Q: What does rev-vdW-DF2 give for an ordered monolayer of the phosphonic acid C11H26NO3P (R-PO(OH)2 → RPO3H* + ½ H2, R = 11-aminoundecyl) on bare Ni(111) surface (molecular coverage 3.21 nm⁻², 1 per periodic cell)?
A: The number of gauche bonds in the tails is 0 per cell, the mean number of bonds to the surface is 2 per molecule and the mean bond length from the molecule's O to the surface's Ni is 1.96 Å.

Task: estimate the rev-vdW-DF2 result for an ordered monolayer of the thiol C4H10S (R-SH → RS* + ½ H2, R = butyl) on bare Pd(111) (4.36 molecules per nm², 2 per cell) (remark: r2SCAN+rVV10's magnetism here may be an artefact).
Answer: number of gauche bonds in the tails 0 per cell, mean number of bonds to the surface 3 per molecule and mean bond length from the molecule's S to the surface's Pd 2.45 Å

Q: What does rev-vdW-DF2 give for an ordered monolayer of the thiol C6H5F9S (R-SH → RS* + H*, R = 1H,1H,2H,2H-perfluorohexyl, H* on a surface anion) on pristine GaN(10-10) (molecular coverage 2.03 nm⁻², 1 per periodic cell)?
A: The number of gauche bonds in the tails is 0 per cell, the mean number of bonds to the surface is 1 per molecule and the bond length from the molecule's S to the surface's Ga is 2.26 Å.

Task: estimate the rev-vdW-DF2 result for an ordered monolayer of the phosphonic acid C10H6F17O3P (R-PO(OH)2 → RPO3H* + H*, R = 1H,1H,2H,2H-perfluorodecyl, H* on a surface anion) on bare rutile SnO2(110) (2.33 molecules per nm², 1 per cell) (remark: sensitive to the slab's thickness; protons moved, so the layer isn't quite the equation's product).
Answer: number of gauche bonds in the tails 0 per cell, mean number of bonds to the surface 2 per molecule and mean bond length from the molecule's O to the surface's Sn 2.08 Å

Task: estimate the rev-vdW-DF2 result for an ordered monolayer of the phosphonic acid C10H6F17O3P (R-PO(OH)2 → RPO3H* + H*, R = 1H,1H,2H,2H-perfluorodecyl, H* on a surface anion) on unmodified ZrO<sub>2</sub>(001) in the monoclinic phase (molecular coverage 2.48 nm⁻², 2 per periodic cell) (remark: protons moved, so the layer isn't quite the equation's product; includes a rearrangement of the surface).
Answer: number of gauche bonds in the tails 0 per cell, mean number of bonds to the surface 4 per molecule and mean bond length from the molecule's O to the surface's Zr 2.27 Å

Task: estimate the rev-vdW-DF2 result for an ordered monolayer of the phosphonic acid C12H27O3P (R-PO(OH)2 → RPO3H* + ½ H2, R = dodecyl) on bare TiC(100) (3.06 molecules per nm², 2 per cell).
Answer: number of gauche bonds in the tails 0 per cell, mean number of bonds to the surface 2 per molecule and mean bond length from the molecule's O to the surface's Ti 2.04 Å

Task: estimate the rev-vdW-DF2 result for an ordered monolayer of the carboxylic acid C11H5F17O2 (R-COOH → RCOO* + H*, R = 1H,1H,2H,2H-perfluorodecyl, H* on a surface anion) on bare wurtzite ZnO(10-10) (2.98 molecules per nm², 1 per cell).
Answer: number of gauche bonds in the tails 0 per cell, mean number of bonds to the surface 2 per molecule and mean bond length from the molecule's O to the surface's Zn 2.01 Å

Q: What does rev-vdW-DF2 give for an ordered monolayer of the silanetriol C11H26O4Si (O-H* + R-Si(OH)3 → O-Si(OH)2R* + H2O, R = 11-hydroxyundecyl) on fully OH-capped 4H-SiC(0001) surface, one OH per topmost Si (molecular coverage 3.49 nm⁻², 2 per periodic cell) (remark: on the hexagonally stacked one of this polytype's two terraces; the silanes aren't cross-linked)?
A: The number of gauche bonds in the tails is 0 per cell, the mean number of bonds to the surface is 1 per molecule and the mean bond length from the molecule's Si to the surface's O is 1.67 Å.

Task: estimate the rev-vdW-DF2 result for an ordered monolayer of the carboxylic acid C12H25NO2 (R-COOH → RCOO* + H*, R = 11-aminoundecyl, H* on a surface anion) on unmodified HfO<sub>2</sub>(-111) in the monoclinic phase (molecular coverage 2.29 nm⁻², 1 per periodic cell).
Answer: number of gauche bonds in the tails 0 per cell, mean number of bonds to the surface 2 per molecule and mean bond length from the molecule's O to the surface's Hf 2.21 Å

Q: What does rev-vdW-DF2 give for an ordered monolayer of the thiol C8H18S (R-SH → RS* + H*, R = octyl, H* on a surface anion) on pristine MgO(100) (molecular coverage 3.25 nm⁻², 2 per periodic cell) (remark: protons moved, so the layer isn't quite the equation's product)?
A: The number of gauche bonds in the tails is 0 per cell, the mean number of bonds to the surface is 1 per molecule and the mean bond length from the molecule's S to the surface's Mg is 2.68 Å.

Task: estimate the rev-vdW-DF2 result for an ordered monolayer of the carboxylic acid C12H24O2 (R-COOH → RCOO* + ½ H2, R = undecyl) on bare Ir(111) surface (molecular coverage 5.24 nm⁻², 1 per periodic cell).
Answer: number of gauche bonds in the tails 0 per cell, mean number of bonds to the surface 2 per molecule and mean bond length from the molecule's O to the surface's Ir 2.12 Å

Task: estimate the rev-vdW-DF2 result for an ordered monolayer of the alcohol C10H5F17O (R-OH → RO* + H*, R = 1H,1H,2H,2H-perfluorodecyl, H* on a surface anion) on bare GeO<sub>2</sub>(110) in the rutile structure (molecular coverage 2.8 nm⁻², 1 per periodic cell) (remark: sensitive to the slab's thickness).
Answer: number of gauche bonds in the tails 0 per cell, mean number of bonds to the surface 1 per molecule and bond length from the molecule's O to the surface's Ge 1.87 Å